Relaxed structures from a DFT study of these cases:
- MoO2Cl2 adsorbed on a full inhibitor layer of (dimethylamino)trimethylsilane (bound by SiMe3(NMe2) + F* → C2H6N* + SiC3H9F; 2.5 per nm²) on amorphous HfO2 with 6.7 F per nm²
- the reaction MoO2Cl2 → MoO2Cl* + Cl* at a full inhibitor layer of (dimethylamino)trimethylsilane (bound by SiMe3(NMe2) + F* → C2H6N* + SiC3H9F; 2.5 per nm²) on amorphous HfO2 with 6.7 F per nm²
- the reaction [C2H6N]* + MoO2Cl2 → Cl* + [C2H6N]MoO2Cl at a full inhibitor layer of (dimethylamino)trimethylsilane (bound by SiMe3(NMe2) + F* → C2H6N* + SiC3H9F; 2.5 per nm²) on amorphous HfO2 with 6.7 F per nm²
- MoO2Cl2 adsorbed on a full inhibitor layer of (dimethylamino)trimethylsilane (bound by SiMe3(NMe2) + F* → C2H6N* + SiC3H9F; 2.5 per nm²), less one molecule per cell, on amorphous HfO2 with 6.7 F per nm²
- the reaction MoO2Cl2 → MoO2Cl* + Cl* at a full inhibitor layer of (dimethylamino)trimethylsilane (bound by SiMe3(NMe2) + F* → C2H6N* + SiC3H9F; 2.5 per nm²), less one molecule per cell, on amorphous HfO2 with 6.7 F per nm²
- the reaction [C2H6N]* + MoO2Cl2 → Cl* + [C2H6N]MoO2Cl at a full inhibitor layer of (dimethylamino)trimethylsilane (bound by SiMe3(NMe2) + F* → C2H6N* + SiC3H9F; 2.5 per nm²), less one molecule per cell, on amorphous HfO2 with 6.7 F per nm²

They can include metastable forms and reference structures, such as a clean host or a free molecule. Learned potentials proposed many of the starting structures, and made any amorphous part.

A slab (C6Cl2F5H24Hf28MoN3O57), relaxed in r2SCAN+rVV10 with the first 49 atoms held:
126
Lattice="11.0452 0 0 -0.3012 10.8186 0 0 0 30" pbc="T T F"
H 3.936 6.808 6
O 4.147 7.473 6.655
H 0.503 1.544 7.021
H 2.618 3.776 7.005
O 1.034 0.885 7.479
O 1.971 3.436 7.627
H 6.892 8.544 7.691
O 1.544 9.102 7.87
O 9.528 8.735 8.066
Hf 3.057 7.979 8.209
H 4.377 10.627 8.22
O 2.018 6.307 8.3
O 4.565 9.685 8.312
O 6.901 8.257 8.61
Hf -0.088 9.996 8.559
O 10.165 4.413 8.75
Hf 2.333 1.742 8.914
O 4.261 1.958 8.916
Hf 1.026 4.792 8.981
H 6.879 6.044 8.958
O 9.872 0.572 9.287
O 6.962 5.309 9.578
O 7.571 2.533 9.751
Hf 8.725 8.243 9.782
O 1.72 0.124 9.932
Hf 5.617 9.168 10.042
O 1.548 3.061 10.13
Hf 8.717 4.309 10.109
O 3.958 7.954 10.117
Hf 5.618 2.347 10.356
O 9.403 6.454 10.389
O 10.53 9.066 10.431
O 5.564 0.263 10.567
Hf 8.797 1.012 10.78
O 7.66 9.826 10.836
O 0.983 5.385 10.872
O 5.046 4.194 10.951
O 6.887 7.56 10.973
O 9.74 2.813 11.216
Hf 6.206 5.764 11.69
O 1.466 8.172 11.661
Hf 0.733 10.249 11.7
Hf -0.152 6.857 11.828
Hf 0.517 3.438 11.92
O 7.726 4.499 11.956
O 4.279 2.079 12.061
O 6.846 1.814 12.203
Hf 3.387 7.977 12.179
O 5.192 9.052 12.168
O 9.967 0.186 12.252
O 0.996 1.501 12.352
O 4.176 6.14 12.361
O 10.284 5.047 12.606
O 2.781 10.21 12.598
Hf 5.183 0.319 12.662
Hf 7.381 8.676 12.743
Hf 4.048 3.941 12.846
O 9.397 8.118 12.826
O 2.06 4.086 13.183
O 6.82 6.833 13.414
O 6.734 10.443 13.465
Hf 7.42 3.185 13.579
O 5.79 4.361 13.654
O 0.427 9.9 13.721
O 0.371 6.87 13.929
Hf 10.753 1.068 13.982
O -0.052 3.158 14.21
O 2.998 8.104 14.243
O 8.846 1.802 14.32
O 4.532 0.021 14.591
Hf 10.279 5.15 14.588
O 3.763 2.682 14.668
Hf 2.241 10.108 14.736
O 8.282 4.758 14.794
Hf 10.15 8.604 14.771
O 6.462 1.861 14.899
O 7.85 8.68 14.95
Hf 7.868 0.208 15.126
O 1.504 1.197 15.055
Hf 1.885 3.274 15.109
O 3.355 5.224 15.302
Hf 7.471 6.627 15.306
O 9.564 10.511 15.349
Hf 1.938 6.826 15.374
O 9.48 6.831 15.65
O 0.841 5.024 15.796
F 5.389 7.091 15.768
O 0.971 8.62 15.84
Hf 4.817 1.521 15.953
F 3.276 0.065 16.583
F 5.313 3.573 16.554
Hf 4.564 5.457 16.815
N 6.714 0.32 16.955
H 7.94 4.037 16.995
H 5.819 9.142 16.984
H 3.947 8.727 17.104
O 2.412 2.997 17.196
H 7.746 2.139 17.254
N 6.807 5.776 17.288
N 2.917 6.915 17.39
C 6.19 9.896 17.676
C 7.449 1.257 17.823
C 7.668 4.706 17.804
C 3.291 8.262 17.832
H 2.407 8.896 17.94
F 4.498 1.744 18.044
H 1.554 5.43 18.058
H 7.121 9.524 18.125
H 8.355 0.795 18.242
H 8.591 5.124 18.229
H 5.744 7.41 18.168
C 1.911 6.414 18.348
C 6.515 6.676 18.42
H 1.054 7.1 18.379
F 4.023 4.609 18.542
H 5.46 10.021 18.486
H 7.161 4.134 18.589
H 6.832 1.602 18.661
H 7.395 7.248 18.737
H 3.799 8.233 18.806
Mo 2.755 2.486 18.874
O 2.091 0.973 19.005
H 6.171 6.101 19.291
H 2.333 6.347 19.355
Cl 1.109 3.627 19.955
Cl 4.181 2.568 20.698

A slab (C6Cl2F5H24Hf28MoN3O57), relaxed in r2SCAN+rVV10 with the first 49 atoms held:
126
Lattice="11.0452 0 0 -0.3012 10.8186 0 0 0 30" pbc="T T F"
H 3.936 6.808 6
O 4.147 7.473 6.655
H 0.503 1.544 7.021
H 2.618 3.776 7.005
O 1.034 0.885 7.479
O 1.971 3.436 7.627
H 6.892 8.544 7.691
O 1.544 9.102 7.87
O 9.528 8.735 8.066
Hf 3.057 7.979 8.209
H 4.377 10.627 8.22
O 2.018 6.307 8.3
O 4.565 9.685 8.312
O 6.901 8.257 8.61
Hf -0.088 9.996 8.559
O 10.165 4.413 8.75
Hf 2.333 1.742 8.914
O 4.261 1.958 8.916
Hf 1.026 4.792 8.981
H 6.879 6.044 8.958
O 9.872 0.572 9.287
O 6.962 5.309 9.578
O 7.571 2.533 9.751
Hf 8.725 8.243 9.782
O 1.72 0.124 9.932
Hf 5.617 9.168 10.042
O 1.548 3.061 10.13
Hf 8.717 4.309 10.109
O 3.958 7.954 10.117
Hf 5.618 2.347 10.356
O 9.403 6.454 10.389
O 10.53 9.066 10.431
O 5.564 0.263 10.567
Hf 8.797 1.012 10.78
O 7.66 9.826 10.836
O 0.983 5.385 10.872
O 5.046 4.194 10.951
O 6.887 7.56 10.973
O 9.74 2.813 11.216
Hf 6.206 5.764 11.69
O 1.466 8.172 11.661
Hf 0.733 10.249 11.7
Hf -0.152 6.857 11.828
Hf 0.517 3.438 11.92
O 7.726 4.499 11.956
O 4.279 2.079 12.061
O 6.846 1.814 12.203
Hf 3.387 7.977 12.179
O 5.192 9.052 12.168
O 9.954 0.184 12.263
O 0.985 1.492 12.33
O 4.176 6.141 12.362
O 10.286 5.048 12.602
O 2.79 10.21 12.61
Hf 5.156 0.315 12.675
Hf 7.379 8.687 12.744
Hf 4.06 3.944 12.845
O 9.397 8.113 12.824
O 2.071 4.091 13.177
O 6.811 6.845 13.406
O 6.706 10.449 13.485
Hf 7.42 3.186 13.576
O 5.798 4.377 13.659
O 0.425 9.89 13.712
O 0.379 6.867 13.933
Hf 10.752 1.068 13.98
O -0.037 3.156 14.177
O 3.01 8.09 14.243
O 8.839 1.807 14.327
O 3.797 2.695 14.626
Hf 10.29 5.149 14.584
O 4.502 0.033 14.652
Hf 2.219 10.1 14.741
O 8.296 4.764 14.76
Hf 10.155 8.598 14.768
O 6.443 1.887 14.924
O 7.861 8.685 14.937
O 1.553 1.188 14.974
Hf 7.863 0.213 15.131
Hf 1.897 3.29 15.077
Hf 7.489 6.624 15.285
O 9.565 10.508 15.337
O 3.348 5.179 15.356
Hf 1.964 6.801 15.382
O 9.49 6.828 15.65
O 0.852 5.011 15.789
F 5.417 7.11 15.808
O 0.988 8.627 15.834
Hf 4.795 1.564 15.968
F 3.153 0.181 16.668
F 5.252 3.515 16.706
N 6.675 0.31 16.947
H 7.749 3.843 16.881
Hf 4.626 5.481 16.861
H 5.689 9.157 16.887
F 2.733 2.827 17.019
H 7.929 1.995 17.242
N 6.88 5.713 17.226
H 3.804 8.749 17.16
N 2.895 6.865 17.394
Cl 0.029 2.169 17.495
C 6.162 9.841 17.59
C 7.683 4.573 17.679
C 7.561 1.128 17.795
H 8.701 4.889 17.944
C 3.23 8.199 17.902
H 7.119 9.403 17.906
H 8.432 0.55 18.135
H 1.758 5.202 18.1
H 2.326 8.774 18.12
H 6.063 7.44 18.186
C 6.848 6.694 18.331
C 1.984 6.231 18.376
H 1.04 6.79 18.427
H 7.801 7.233 18.43
H 5.53 9.923 18.482
Mo 2.02 1.574 18.618
H 7.227 4.105 18.558
H 7.054 1.509 18.689
F 4.438 5.007 18.719
Cl 4.401 1.496 18.822
H 3.821 8.133 18.826
O 1.613 0.014 19.077
H 6.646 6.186 19.279
H 2.441 6.226 19.368
O 1.78 2.496 19.989

A slab (C6F5H24Hf28N3O55), relaxed in r2SCAN+rVV10 with the first 49 atoms held:
121
Lattice="11.0452 0 0 -0.3012 10.8186 0 0 0 27.5" pbc="T T F"
H 3.936 6.808 6
O 4.147 7.473 6.655
H 0.503 1.544 7.021
H 2.618 3.776 7.005
O 1.034 0.885 7.479
O 1.971 3.436 7.627
H 6.892 8.544 7.691
O 1.544 9.102 7.869
O 9.528 8.735 8.066
Hf 3.057 7.979 8.209
H 4.377 10.627 8.22
O 2.018 6.307 8.3
O 4.565 9.685 8.312
O 6.901 8.257 8.61
Hf -0.088 9.996 8.559
O 10.165 4.413 8.75
Hf 2.333 1.742 8.914
O 4.261 1.958 8.916
Hf 1.026 4.792 8.981
H 6.879 6.044 8.958
O 9.872 0.572 9.287
O 6.962 5.309 9.578
O 7.571 2.533 9.751
Hf 8.725 8.243 9.782
O 1.72 0.124 9.932
Hf 5.617 9.168 10.042
O 1.548 3.061 10.13
Hf 8.717 4.309 10.109
O 3.958 7.954 10.117
Hf 5.618 2.347 10.356
O 9.403 6.454 10.389
O 10.53 9.066 10.431
O 5.564 0.263 10.567
Hf 8.797 1.012 10.78
O 7.66 9.826 10.836
O 0.983 5.385 10.872
O 5.046 4.194 10.951
O 6.887 7.56 10.973
O 9.74 2.813 11.215
Hf 6.206 5.764 11.69
O 1.466 8.172 11.661
Hf 0.733 10.249 11.7
Hf -0.152 6.857 11.828
Hf 0.517 3.438 11.92
O 7.726 4.499 11.956
O 4.279 2.079 12.061
O 6.846 1.814 12.203
Hf 3.387 7.977 12.179
O 5.192 9.052 12.168
O 9.945 0.19 12.272
O 0.985 1.492 12.355
O 4.17 6.145 12.353
O 10.288 5.041 12.604
O 2.766 10.193 12.601
Hf 5.166 0.328 12.662
Hf 4.039 3.962 12.817
O 9.396 8.111 12.839
Hf 7.377 8.69 12.75
O 2.05 4.106 13.178
O 6.804 6.85 13.403
O 6.706 10.45 13.503
Hf 7.39 3.188 13.589
O 5.783 4.398 13.641
O 0.411 9.888 13.728
O 0.386 6.847 13.94
Hf 10.74 1.061 13.997
O -0.04 3.139 14.22
O 3.008 8.081 14.256
O 8.816 1.808 14.359
O 3.799 2.713 14.519
O 4.47 0.056 14.585
Hf 10.293 5.132 14.586
O 8.293 4.756 14.763
Hf 10.141 8.601 14.784
Hf 2.22 10.08 14.752
O 6.394 1.894 14.907
O 1.534 1.168 15.042
O 7.841 8.671 14.956
Hf 1.93 3.276 15.099
Hf 7.801 0.25 15.161
Hf 7.483 6.621 15.278
O 3.348 5.153 15.366
Hf 1.961 6.78 15.388
O 9.523 10.512 15.36
O 9.488 6.818 15.65
O 0.847 4.981 15.815
F 5.389 7.059 15.811
Hf 4.656 1.578 15.918
O 0.981 8.6 15.85
F 3.346 0.036 16.672
F 5.289 3.457 16.776
F 2.891 2.684 16.873
H 7.884 3.92 16.937
Hf 4.634 5.426 16.874
H 5.553 9.216 16.862
N 6.509 0.381 16.968
N 6.892 5.737 17.235
H 3.707 8.69 17.301
H 7.573 2.144 17.427
N 2.867 6.765 17.428
C 5.947 9.915 17.601
C 7.75 4.656 17.722
C 7.232 1.236 17.921
H 8.741 5.042 18.001
C 3.153 8.079 18.006
H 6.869 9.493 18.023
H 1.864 5 18.087
H 6.021 7.467 18.134
H 2.227 8.616 18.239
H 8.105 0.718 18.345
C 6.84 6.763 18.296
C 1.991 6.042 18.378
H 0.999 6.511 18.413
H 7.771 7.345 18.35
H 5.221 9.996 18.419
H 7.307 4.177 18.602
H 6.602 1.547 18.765
F 4.526 5.026 18.763
H 3.736 7.982 18.933
H 6.677 6.292 19.27
H 2.428 6.066 19.379

A slab (C6Cl2F5H24Hf28MoN3O57), relaxed in r2SCAN+rVV10 with the first 49 atoms held:
126
Lattice="11.0452 0 0 -0.3012 10.8186 0 0 0 30" pbc="T T F"
H 3.936 6.808 6
O 4.147 7.473 6.655
H 0.503 1.544 7.021
H 2.618 3.776 7.005
O 1.034 0.885 7.479
O 1.971 3.436 7.627
H 6.892 8.544 7.691
O 1.544 9.102 7.87
O 9.528 8.735 8.066
Hf 3.057 7.979 8.209
H 4.377 10.627 8.22
O 2.018 6.307 8.3
O 4.565 9.685 8.312
O 6.901 8.257 8.61
Hf -0.088 9.996 8.559
O 10.165 4.413 8.75
Hf 2.333 1.742 8.914
O 4.261 1.958 8.916
Hf 1.026 4.792 8.981
H 6.879 6.044 8.958
O 9.872 0.572 9.287
O 6.962 5.309 9.578
O 7.571 2.533 9.751
Hf 8.725 8.243 9.782
O 1.72 0.124 9.932
Hf 5.617 9.168 10.042
O 1.548 3.061 10.13
Hf 8.717 4.309 10.109
O 3.958 7.954 10.117
Hf 5.618 2.347 10.356
O 9.403 6.454 10.389
O 10.53 9.066 10.431
O 5.564 0.263 10.567
Hf 8.797 1.012 10.78
O 7.66 9.826 10.836
O 0.983 5.385 10.872
O 5.046 4.194 10.951
O 6.887 7.56 10.973
O 9.74 2.813 11.216
Hf 6.206 5.764 11.69
O 1.466 8.172 11.661
Hf 0.733 10.249 11.7
Hf -0.152 6.857 11.828
Hf 0.517 3.438 11.92
O 7.726 4.499 11.956
O 4.279 2.079 12.061
O 6.846 1.814 12.203
Hf 3.387 7.977 12.179
O 5.192 9.052 12.168
O 10.021 0.194 12.215
O 1.06 1.513 12.429
O 4.181 6.151 12.357
O 10.271 5.046 12.583
O 2.813 10.187 12.613
Hf 5.159 0.318 12.693
Hf 7.369 8.677 12.745
Hf 4.048 3.93 12.841
O 9.405 8.141 12.812
O 2.069 4.166 13.136
O 6.812 6.833 13.407
O 6.71 10.45 13.449
Hf 7.396 3.191 13.581
O 5.772 4.377 13.659
O 0.471 9.947 13.739
O 0.363 6.87 13.91
Hf 10.722 1.103 13.963
O 8.842 1.824 14.249
O -0.014 3.186 14.168
O 3.027 8.08 14.261
O 3.702 2.617 14.635
Hf 10.255 5.154 14.565
O 4.508 0.001 14.684
Hf 10.151 8.598 14.749
Hf 2.289 9.966 14.722
O 8.276 4.77 14.752
O 6.46 1.892 14.943
O 7.846 8.685 14.92
Hf 7.863 0.208 15.101
Hf 1.913 3.412 15.081
O 9.546 10.51 15.244
O 1.326 1.222 15.343
O 3.299 5.174 15.349
Hf 7.473 6.626 15.295
Hf 1.927 6.776 15.409
O 9.476 6.84 15.631
O 0.797 5.067 15.802
F 5.402 7.116 15.806
O 0.99 8.589 15.8
Hf 4.839 1.535 16.048
F 5.182 3.603 16.507
F 3.004 0.076 16.646
H 7.603 3.738 16.831
N 6.758 0.195 16.892
Hf 4.618 5.499 16.872
H 5.652 9.095 16.929
F 2.34 2.891 17.024
H 8.182 1.783 17.051
O 10.647 2.195 17.176
N 6.864 5.67 17.206
H 3.732 8.764 17.224
Mo 0.936 1.158 17.34
N 2.856 6.851 17.404
C 7.597 4.467 17.632
C 6.173 9.779 17.597
O -0.028 10.447 17.555
C 7.729 0.993 17.668
H 8.637 4.71 17.888
C 3.164 8.18 17.945
H 7.105 9.303 17.925
H 8.548 0.361 18.04
H 1.824 5.117 18.119
H 6.13 7.397 18.234
H 2.248 8.733 18.174
C 6.912 6.638 18.324
C 1.977 6.162 18.385
H 1 6.66 18.431
H 7.876 7.161 18.379
H 7.257 1.497 18.515
Cl 4.691 1.616 18.487
H 7.115 4.023 18.51
H 5.553 9.96 18.483
F 4.501 5.068 18.729
H 3.755 8.102 18.867
H 6.75 6.121 19.273
H 2.434 6.194 19.377
Cl 1.579 1.505 19.496

A slab (C6Cl2F5H24Hf28MoN3O57), relaxed in r2SCAN+rVV10 with the first 49 atoms held:
126
Lattice="11.0452 0 0 -0.3012 10.8186 0 0 0 30" pbc="T T F"
H 3.936 6.808 6
O 4.147 7.473 6.655
H 0.503 1.544 7.021
H 2.618 3.776 7.005
O 1.034 0.885 7.479
O 1.971 3.436 7.627
H 6.892 8.544 7.691
O 1.544 9.102 7.87
O 9.528 8.735 8.066
Hf 3.057 7.979 8.209
H 4.377 10.627 8.22
O 2.018 6.307 8.3
O 4.565 9.685 8.312
O 6.901 8.257 8.61
Hf -0.088 9.996 8.559
O 10.165 4.413 8.75
Hf 2.333 1.742 8.914
O 4.261 1.958 8.916
Hf 1.026 4.792 8.981
H 6.879 6.044 8.958
O 9.872 0.572 9.287
O 6.962 5.309 9.578
O 7.571 2.533 9.751
Hf 8.725 8.243 9.782
O 1.72 0.124 9.932
Hf 5.617 9.168 10.042
O 1.548 3.061 10.13
Hf 8.717 4.309 10.109
O 3.958 7.954 10.117
Hf 5.618 2.347 10.356
O 9.403 6.454 10.389
O 10.53 9.066 10.431
O 5.564 0.263 10.567
Hf 8.797 1.012 10.78
O 7.66 9.826 10.836
O 0.983 5.385 10.872
O 5.046 4.194 10.951
O 6.887 7.56 10.973
O 9.74 2.813 11.216
Hf 6.206 5.764 11.69
O 1.466 8.172 11.661
Hf 0.733 10.249 11.7
Hf -0.152 6.857 11.828
Hf 0.517 3.438 11.92
O 7.726 4.499 11.956
O 4.279 2.079 12.061
O 6.846 1.814 12.203
Hf 3.387 7.977 12.179
O 5.192 9.052 12.168
O 9.952 0.163 12.217
O 4.16 6.136 12.348
O 1.035 1.488 12.394
O 10.276 5.03 12.577
O 2.74 10.147 12.574
Hf 5.25 0.333 12.659
Hf 3.985 3.943 12.816
O 9.39 8.108 12.839
Hf 7.421 8.698 12.79
O 1.999 4.16 13.213
O 6.805 6.857 13.422
Hf 7.348 3.211 13.601
O 5.722 4.371 13.649
O 6.728 10.452 13.618
O 0.379 9.899 13.74
Hf 10.653 1.085 13.855
O 0.374 6.867 13.945
O -0.031 3.117 14.192
O 8.773 1.803 14.3
O 3.066 8.056 14.25
O 4.432 0.083 14.508
O 3.618 2.635 14.491
Hf 10.257 5.125 14.55
O 8.256 4.732 14.749
Hf 2.267 9.944 14.661
O 6.382 1.911 14.951
Hf 10.159 8.591 14.972
O 7.922 8.701 14.978
Hf 1.863 3.365 15.213
Hf 7.761 0.347 15.324
O 1.265 0.999 15.325
Hf 7.48 6.621 15.296
O 3.293 5.086 15.413
Hf 1.961 6.753 15.389
O 9.65 10.704 15.434
O 9.471 6.74 15.57
O 0.805 5.06 15.788
F 5.36 7.022 15.781
O 1.095 8.596 15.816
Hf 4.585 1.549 15.901
H 5.585 9.085 16.441
F 5.217 3.499 16.616
F 3.003 10.766 16.564
N 6.217 0.29 16.924
Mo 0.13 0.947 16.937
F 2.932 2.575 16.884
H 7.698 3.757 16.937
Hf 4.623 5.427 16.907
O 0.312 2.661 17.004
N 6.859 5.671 17.213
C 5.856 9.7 17.3
N 2.809 6.714 17.45
H 3.473 8.712 17.409
Cl 9.778 8.854 17.561
C 7.679 4.546 17.683
H 6.823 9.367 17.703
Cl 8.958 1.234 17.759
H 8.713 4.861 17.877
H 6.367 2.128 18.001
H 1.908 4.857 18.045
C 6.052 1.096 18.144
C 2.974 8.027 18.085
H 5.106 9.537 18.076
O 1.078 0.356 18.175
H 5.947 7.356 18.17
C 6.811 6.689 18.291
H 7.707 7.323 18.313
H 2.002 8.466 18.331
C 1.961 5.9 18.36
H 0.941 6.3 18.388
H 4.994 1.087 18.481
H 7.272 4.143 18.618
F 4.535 4.934 18.764
H 6.627 0.691 18.982
H 3.56 7.941 19.011
H 6.702 6.201 19.262
H 2.38 5.922 19.369

A slab (C6F5H24Hf28N3O55), relaxed in r2SCAN+rVV10 with the first 49 atoms held:
121
Lattice="11.0452 0 0 -0.3012 10.8186 0 0 0 27.5" pbc="T T F"
H 3.936 6.808 6
O 4.147 7.473 6.655
H 0.503 1.544 7.021
H 2.618 3.776 7.005
O 1.034 0.885 7.479
O 1.971 3.436 7.627
H 6.892 8.544 7.691
O 1.544 9.102 7.869
O 9.528 8.735 8.066
Hf 3.057 7.979 8.209
H 4.377 10.627 8.22
O 2.018 6.307 8.3
O 4.565 9.685 8.312
O 6.901 8.257 8.61
Hf -0.088 9.996 8.559
O 10.165 4.413 8.75
Hf 2.333 1.742 8.914
O 4.261 1.958 8.916
Hf 1.026 4.792 8.981
H 6.879 6.044 8.958
O 9.872 0.572 9.287
O 6.962 5.309 9.578
O 7.571 2.533 9.751
Hf 8.725 8.243 9.782
O 1.72 0.124 9.932
Hf 5.617 9.168 10.042
O 1.548 3.061 10.13
Hf 8.717 4.309 10.109
O 3.958 7.954 10.117
Hf 5.618 2.347 10.356
O 9.403 6.454 10.389
O 10.53 9.066 10.431
O 5.564 0.263 10.567
Hf 8.797 1.012 10.78
O 7.66 9.826 10.836
O 0.983 5.385 10.872
O 5.046 4.194 10.951
O 6.887 7.56 10.973
O 9.74 2.813 11.215
Hf 6.206 5.764 11.69
O 1.466 8.172 11.661
Hf 0.733 10.249 11.7
Hf -0.152 6.857 11.828
Hf 0.517 3.438 11.92
O 7.726 4.499 11.956
O 4.279 2.079 12.061
O 6.846 1.814 12.203
Hf 3.387 7.977 12.179
O 5.192 9.052 12.168
O 9.946 0.191 12.272
O 4.169 6.144 12.35
O 0.985 1.493 12.356
O 10.289 5.041 12.605
O 2.767 10.194 12.602
Hf 5.164 0.327 12.662
Hf 7.377 8.691 12.749
Hf 4.04 3.961 12.816
O 9.395 8.111 12.838
O 2.051 4.107 13.178
O 6.804 6.85 13.403
O 6.705 10.451 13.503
Hf 7.39 3.186 13.589
O 5.783 4.398 13.642
O 0.411 9.887 13.728
O 0.384 6.849 13.942
Hf 10.741 1.062 13.998
O -0.038 3.14 14.222
O 3.008 8.079 14.255
O 8.817 1.809 14.359
O 3.8 2.713 14.521
O 4.47 0.056 14.587
Hf 10.292 5.133 14.587
O 8.293 4.757 14.761
Hf 10.14 8.6 14.783
Hf 2.218 10.083 14.753
O 6.394 1.895 14.909
O 1.535 1.166 15.044
O 7.841 8.671 14.955
Hf 1.932 3.28 15.1
Hf 7.803 0.249 15.16
Hf 7.482 6.62 15.277
O 3.347 5.151 15.368
Hf 1.961 6.781 15.388
O 9.524 10.512 15.36
O 9.486 6.819 15.65
O 0.847 4.984 15.817
F 5.389 7.059 15.814
Hf 4.658 1.579 15.919
O 0.982 8.602 15.851
F 3.348 0.039 16.675
F 5.285 3.453 16.783
F 2.888 2.685 16.874
H 7.846 3.897 16.926
Hf 4.633 5.425 16.876
H 5.553 9.216 16.863
N 6.515 0.378 16.968
N 6.89 5.729 17.231
H 3.716 8.688 17.288
H 7.628 2.116 17.406
N 2.869 6.768 17.427
C 5.953 9.912 17.6
C 7.743 4.64 17.709
C 7.256 1.228 17.913
H 8.745 5.011 17.963
C 3.164 8.082 17.999
H 6.877 9.486 18.015
H 1.857 5.012 18.092
H 6.047 7.47 18.134
H 2.243 8.624 18.236
C 6.855 6.753 18.295
H 7.795 7.321 18.349
H 8.11 0.691 18.351
C 1.992 6.054 18.381
H 1.003 6.529 18.418
H 5.233 9.993 18.425
H 7.312 4.174 18.602
H 6.63 1.572 18.747
F 4.526 5.031 18.766
H 3.754 7.987 18.922
H 6.686 6.283 19.268
H 2.431 6.077 19.381

A slab (C6Cl2F5H24Hf28MoN3O57), relaxed in r2SCAN+rVV10 with the first 49 atoms held:
126
Lattice="11.0452 0 0 -0.3012 10.8186 0 0 0 30" pbc="T T F"
H 3.936 6.808 6
O 4.147 7.473 6.655
H 0.503 1.544 7.021
H 2.618 3.776 7.005
O 1.034 0.885 7.479
O 1.971 3.436 7.627
H 6.892 8.544 7.691
O 1.544 9.102 7.87
O 9.528 8.735 8.066
Hf 3.057 7.979 8.209
H 4.377 10.627 8.22
O 2.018 6.307 8.3
O 4.565 9.685 8.312
O 6.901 8.257 8.61
Hf -0.088 9.996 8.559
O 10.165 4.413 8.75
Hf 2.333 1.742 8.914
O 4.261 1.958 8.916
Hf 1.026 4.792 8.981
H 6.879 6.044 8.958
O 9.872 0.572 9.287
O 6.962 5.309 9.578
O 7.571 2.533 9.751
Hf 8.725 8.243 9.782
O 1.72 0.124 9.932
Hf 5.617 9.168 10.042
O 1.548 3.061 10.13
Hf 8.717 4.309 10.109
O 3.958 7.954 10.117
Hf 5.618 2.347 10.356
O 9.403 6.454 10.389
O 10.53 9.066 10.431
O 5.564 0.263 10.567
Hf 8.797 1.012 10.78
O 7.66 9.826 10.836
O 0.983 5.385 10.872
O 5.046 4.194 10.951
O 6.887 7.56 10.973
O 9.74 2.813 11.216
Hf 6.206 5.764 11.69
O 1.466 8.172 11.661
Hf 0.733 10.249 11.7
Hf -0.152 6.857 11.828
Hf 0.517 3.438 11.92
O 7.726 4.499 11.956
O 4.279 2.079 12.061
O 6.846 1.814 12.203
Hf 3.387 7.977 12.179
O 5.192 9.052 12.168
O 9.914 0.182 12.27
O 0.966 1.49 12.343
O 4.164 6.14 12.355
Hf 5.171 0.323 12.637
O 10.303 5.046 12.601
O 2.771 10.194 12.559
Hf 4.034 3.963 12.806
O 9.4 8.098 12.811
Hf 7.375 8.69 12.757
O 2.054 4.08 13.223
O 6.814 6.847 13.406
O 6.676 10.444 13.54
Hf 7.39 3.19 13.599
O 5.781 4.408 13.637
O 0.385 9.906 13.696
Hf 10.691 1.054 13.977
O 0.444 6.839 13.96
O -0.063 3.124 14.209
O 2.948 8.142 14.28
O 8.785 1.791 14.35
O 4.415 0.198 14.529
O 3.828 2.913 14.635
Hf 10.36 5.119 14.575
O 8.36 4.739 14.695
Hf 10.122 8.628 14.749
Hf 2.218 10.069 14.702
O 7.887 8.668 14.925
O 1.488 1.162 15.015
O 6.413 1.94 14.999
Hf 1.892 3.162 15.125
Hf 7.773 0.238 15.195
Hf 7.557 6.582 15.258
O 9.504 10.528 15.362
O 9.55 6.808 15.605
Hf 1.863 6.869 15.564
O 3.551 5.78 15.687
O 0.962 4.943 15.796
O 0.918 8.714 15.809
Hf 4.656 1.562 15.962
F 5.695 7.116 16.037
F 3.028 10.742 16.599
F 2.879 2.445 16.848
H 7.693 3.523 16.777
H 5.072 9.22 16.801
N 6.372 0.252 16.954
F 5.304 3.431 16.969
Hf 4.87 5.418 17.036
N 7.164 5.505 17.195
H 7.801 1.743 17.474
C 7.911 4.289 17.514
H 8.996 4.475 17.511
C 5.586 9.82 17.549
H 10.807 7.973 17.656
H 3.156 8.523 17.849
C 7.222 0.942 17.945
H 10.732 6.202 17.869
H 7.194 7.525 17.89
F 3.259 4.635 18.006
H 8.743 6.665 18.028
N 1.634 7.027 17.956
H 1.515 9.143 17.958
H 6.417 9.234 17.956
C 7.659 6.563 18.114
C 0.166 7.118 18.202
C 2.186 8.367 18.317
H 7.926 0.243 18.416
H 4.894 10.009 18.378
H 7.654 3.916 18.513
H 6.645 1.411 18.752
Cl 4.714 6.776 19.056
H 7.421 6.334 19.156
O 0.749 4.584 19.327
H -0.055 7.267 19.262
H 2.31 8.472 19.397
Mo 2.129 5.522 19.546
O 1.753 6.664 20.726
Cl 3.499 4.152 20.825
